Computed values

formula & case & method & remark & Ge-H bond length (charge state 0) [Å] & harmonic Ge-H stretch wavenumber (charge state 0) [cm-1] & anharmonic Ge-H stretch wavenumber (charge state 0) [cm-1] & harmonic Ge-D stretch wavenumber (charge state 0) [cm-1] & anharmonic Ge-D stretch wavenumber (charge state 0) [cm-1] \\
\hline
Ge dangling bond (backed by two Si and one Ge) with added H near the interface of SiO2 on relaxed Si0.75Ge0.25(001) & distance from interface 1 into the Si$_{0.75}$Ge$_{0.25}$: 1.4 Å & r²SCAN & one site in one model; this method missed its lab check & 1.518 & 2184 & 2125 & 1556 & 1525 \\
Ge dangling bond (backed by three Ge) with added H near the interface of nitrided GeO2 on Ge(001) & z = 0.9 Å into Ge, with z = 0 at interface 2 & r²SCAN & one site in one model; this method missed its lab check & 1.518 & 2170 & 2105 & 1545 & 1513 \\
a Ge dangling bond (backed by three Ge) with added H near the interface of SiO2 on Ge(001) & 0.7 Å into the Ge from interface 1 & r²SCAN & one site in one model; this method missed its lab check & 1.526 & 2121 & 2056 & 1511 & 1478 \\
Ge dangling bond (backed by two Si and one Ge) with added H near the interface of SiO2 on relaxed Si0.25Ge0.75(001) & distance from interface 1 into the Si$_{0.25}$Ge$_{0.75}$: 1.4 Å & r²SCAN & one site in one model; this method missed its lab check & 1.526 & 2142 & 2081 & 1525 & 1494 \\